- ZnO, aluminum-tin pair (AlZn–SnZn), q = +1, point group Cs: PBEsol at r²SCAN's lattice (remark: the structure may be metastable in r2SCAN) mean distance from Al to 4 O neighbours (for the defect's Al) 1.796 Å